DFT results

amorphous InGaZnO4 of low density (5.53 g/cm³), In atom (bonded to 6 O at 2.11 to 2.24 Å), defect-free, quenched sample 8 by DFT-r2SCAN (remark: such values missed their lab check, which had only other elements; a learned potential made the glass) → quadrupole coupling constant C_Q of ¹¹⁵In 146 MHz, EFG asymmetry parameter η 0.50
non-crystalline In–Ga–Zn oxide with [In]:[Ga]:[Zn] = 3:1:1, In atom (bonded to 5 O; 3.87 Å from the defect) at an O vacancy (charge +2; the missing O was bonded to 3 In; nearest metals In at 2.6 Å, In at 2.6 Å, In at 2.7 Å, In at 3.1 Å and In at 3.5 Å) by LAK on r²SCAN geometries (remark: such values missed their lab check, which had only other elements; a learned potential made the glass) → quadrupole coupling constant C_Q of ¹¹⁵In -140 MHz
In2O3 (amorphous), In atom (bonded to 6 O; 3.40 Å from the defect) at an O vacancy holding two H (charge 0; as two H on metals; the missing O was bonded to 4 In; nearest metals In at 1.8 Å, In at 2.4 Å, In at 2.5 Å, In at 3.1 Å and In at 3.7 Å) by LAK on r²SCAN geometries (remark: such values missed their lab check, which had only other elements; a learned potential made the glass; the sign means little, as η is near 1) → quadrupole coupling constant C_Q of ¹¹⁵In 88 MHz
non-crystalline In–Ga–Zn oxide with [In]:[Ga]:[Zn] = 2:1:1, In atom (bonded to 5 O; to 6 O without the defect; 3.76 Å from the defect) at an O vacancy (charge +2; the missing O was bonded to 2 In and 1 Ga; nearest metals In at 2.3 Å, Ga at 2.4 Å, In at 2.4 Å, In at 2.7 Å and Ga at 3.5 Å) by HSE06 on r²SCAN geometries (remark: such values missed their lab check, which had only other elements; a learned potential made the glass; includes a lasting rearrangement of the glass) → quadrupole coupling constant C_Q of ¹¹⁵In 262 MHz